First-principles data

cubic ZrO2 (space group Fm-3m) by PBEsol → bulk elastic modulus 254 GPa [expt.: ZrO2 (cubic, Fm-3m): bulk modulus 239 GPa (film, nanostructure, nanocrystalline, 5-10 nm grains, stabilizer-free, derived from indentation, nanoindentation)]
orthorhombic YPb2TaO6 (space group Amm2) by PBE → bulk elastic modulus 67 GPa
orthorhombic InAlGaAs3 (space group C222_1) by PBEsol → bulk elastic modulus 65 GPa
tetragonal Hf2ZrTi4N7 (space group I4mm) by PET-OMat-S (machine-learned potential) → bulk elastic modulus 247 GPa
triclinic TaNb2VO8 (space group P-1) by CHGNet 0.3.0 (machine-learned potential) → bulk elastic modulus 154 GPa
orthorhombic ScInO3 (space group Pna2_1) by MACE-MPA-0 (machine-learned potential) → bulk elastic modulus 163 GPa
RuWO5 (space group Amm2) by CHGNet 0.3.0 (machine-learned potential) → bulk elastic modulus 170 GPa
tetragonal NbCo2Al (space group P4/mmm) by PBE → bulk elastic modulus 194 GPa
tetragonal AlInGa2Sb4 (space group P-42m) by PBEsol → bulk elastic modulus 49 GPa
monoclinic NaLi3Nb4O12 (space group C2) by PBEsol → bulk elastic modulus 68 GPa
orthorhombic SnSi (space group Imm2) by r²SCAN+rVV10 → bulk elastic modulus 60 GPa
monoclinic CsSrBr2Cl (space group Pm) by rev-vdW-DF2 → bulk elastic modulus 20 GPa
monoclinic Nb4AsP3 (space group C2) by PET-OMat-S (machine-learned potential) → bulk elastic modulus 178 GPa
L10 NiPt (space group P4/mmm) by MACE-MPA-0 (machine-learned potential) → bulk elastic modulus 223 GPa
trigonal CoCu (space group P-3m1) by MEAM (force field) → bulk elastic modulus 177 GPa
LiNbO3-type MnSnO3 by PET-OMat-S (machine-learned potential) (remark: not the ground state) → bulk elastic modulus 152 GPa [expt.: MnSnO3 (perovskite, Pnma): bulk modulus 196 GPa (high-pressure phase, extrapolated to zero pressure, diamond-anvil powder XRD)]
rhombohedral Ga2CS (space group R3m) by PET-MAD-S 1.6 (machine-learned potential) → bulk elastic modulus 94 GPa
orthorhombic ZrTiN (space group Pmn2_1) by PET-MAD-S 1.6 (machine-learned potential) → bulk elastic modulus 182 GPa
WSiC2 (space group P63mc) by SevenNet-l3i5 (machine-learned potential) → bulk elastic modulus 291 GPa
monoclinic Co2Ag2Si3Ge (space group Pm) by PET-OMat-S (machine-learned potential) → bulk elastic modulus 110 GPa
rhombohedral Al2InGaO6 (space group R3) by MACE-MPA-0 (machine-learned potential) → bulk elastic modulus 192 GPa
cubic Na3LiH4 (space group Pm-3m) by vdW-DF-cx → bulk elastic modulus 23 GPa
tetragonal Y2AsPO8 (space group I-4m2) by PBE → bulk elastic modulus 126 GPa
monoclinic BaCa5 (space group C2/m) by SevenNet-l3i5 (machine-learned potential) → bulk elastic modulus 14 GPa
Ti3Nb2CN4 (space group Cm) by PET-MAD-S 1.6 (machine-learned potential) → bulk elastic modulus 264 GPa
orthorhombic ZrTi2N3 (space group Immm) by PET-OMat-S (machine-learned potential) → bulk elastic modulus 247 GPa
In2AlGaPAs3 (space group Pmm2) by PET-OMat-S (machine-learned potential) → bulk elastic modulus 57 GPa
In4AsP3 (space group P-43m) by MACE-MPA-0 (machine-learned potential) → bulk elastic modulus 65 GPa
monoclinic OsCoSb4 (space group P2/m) by PET-OMat-S (machine-learned potential) → bulk elastic modulus 110 GPa
monoclinic Sn3Ge7 (space group Cm) by GFN1-xTB (tight binding) → bulk elastic modulus 66 GPa
tetragonal V2RuFe (space group P4/mmm) by SevenNet-l3i5 (machine-learned potential) → bulk elastic modulus 274 GPa
VNiSi (space group F-43m) by PBE → bulk elastic modulus 170 GPa